W2MoS6O3 (Cmmm) by GGA-PBEsol (remark: doubtful: the cell and its end members may not have kept one structure) → excess enthalpy over a mechanical mixture of Cmmm W₂MoO₉ and Cmmm W₂MoS₉ -0.784 meV atom⁻¹